Calculated properties

## Ta-Ru-Co compound TaRuCo<sub>2</sub> (P4/mmm)
PBEsol results
lowest optical phonon at the zone centre (negative if imaginary): 141.2 cm⁻¹

## IrCo3Pt (R3m)
LDA results
density of states within about 0.2 eV of the Fermi level: 1.350 states/eV per atom
spin polarisation near the Fermi level: -22.77 %
largest spin moment on one atom: 1.714 μB

## ordered InP<sub>0.4</sub>As<sub>0.6</sub> (I-4m2)
SOGGA11 results
volume: 28 Å³/atom

## Ti-Fe-Pd compound TiFePd<sub>2</sub> (I4/mmm)
r2SCAN results
remark: doubtful
net moment: 0.6 μB/atom

## cadmium platinum gallium germanide Cd<sub>3</sub>PtGa<sub>3</sub>Ge<sub>2</sub> (P-62m)
MS-B86bl results
volume: 19 Å³/atom

## Ta-Mn-Pd compound TaMnPd<sub>6</sub> (P4/mmm), under 10 GPa
OFR2 results
net moment: 0.6 μB/atom

## KRhAu<sub>3</sub>C<sub>6</sub>N<sub>6</sub> (P312)
HSEsol results
largest spin moment on one atom: 0.664 μB

## Ga<sub>2</sub>S<sub>2</sub>Te (I4<sub>1</sub>md), +1% strain along [100], no Poisson relaxation
PBEsol results
remark: doubtful
mean electron mass: 0.38 m_e

## ScSbSe<sub>3</sub>, free-standing 2D crystal, strained +1.6% along both in-plane axes
r2SCAN results
mean distance to the nearest neighbour: 2.745 Å
height between the outermost atoms: 6.424 Å
shortest distance from Sc to its first shell of neighbours: 2.636 Å
longest distance from Sc to its first shell of neighbours: 2.898 Å

## ordered ZnS<sub>0.75</sub>Se<sub>0.25</sub> (P-4m2)
N12 results
shear modulus (Hill average): 34.34 GPa
Young's modulus (Hill average): 89.39 GPa
elastic constant C11: 130.3 GPa
elastic constant C12: 34.28 GPa
elastic constant C13: 61.02 GPa

## Al<sub>4</sub>BAs<sub>3</sub>Sb<sub>2</sub> (Cm)
r2SCAN results
remark: doubtful
hole mass (harmonic mean over directions): 0.246 m_e

## Ag4Ge2S4TeSe (Cm), -1% biaxial strain in the (001) plane
PBEsol results
computed band gap: 0.3 eV